Simulation summary

- BaAg2GeSe4 [I222]: r2SCAN+rVV10 gap slope with pressure -61.4 meV/GPa, theoretical gap slope with log volume 2.29 eV, theoretical least direct gap slope with log volume 2.29 eV, hydrostatic bulk modulus 37.4 GPa
- Ti2Co3Zn2 [R-3m]: r²SCAN mean Bader basin volume (Ti) 9.9 Å³, mean Bader basin volume (Co) 14.5 Å³, mean Bader basin volume (Zn) 14.8 Å³
- Ca3Pb(CO3)4 [R32, No. 155]: r2SCAN shifted to the HSE06 gap + spin-orbit coupling refractive index at 589 nm (across c) 1.80, refractive index at 589 nm (along c) 1.61
- Ca2Ga [P-62m, No. 189]: r²SCAN wavelength (dip in reflectance) 440 nm, reflectance (dip in reflectance) 43 %
- CsSbS6 [P21/c, No. 14]: r2SCAN+rVV10 electron density of states mass 1.9 m_e, effective density of conduction states at 300 K 6.8e+19 per cm³, distance to the next conduction band 0.00 eV, hole mass 3.2 m_e, hole density of states mass 2.9 m_e, effective density of valence states at 300 K 1.3e+20 per cm³
- Li3PaS4 [P2/c, No. 13]: r²SCAN field gradient Vzz (Pa) 6.16 ×10²¹ V/m², field gradient's asymmetry (Pa) 0.81
- RbLiRuCl6 [P312, No. 149]: r2SCAN+rVV10 shifted to the HSE06 gap theoretical onset above band gap 0.04 eV, onset of direct absorption at 10 per μm 1.84 eV, direct absorption at 589 nm 3.1 per μm, efficiency of an ideal solar cell 0.5 μm thick by direct absorption 13.6 %
- Y2Cu7Zn3 [P2/m, No. 10]: r²SCAN electrons per atom (filled shells, Y 4d) 2.4, band centre from the Fermi level (filled shells, Y 4d) -2.41 eV, electrons per atom (filled shells, Cu 3d) 9.8, band centre from the Fermi level (filled shells, Cu 3d) -3.22 eV, electrons per atom (filled shells, Zn 3d) 10, band centre from the Fermi level (filled shells, Zn 3d) -7.48 eV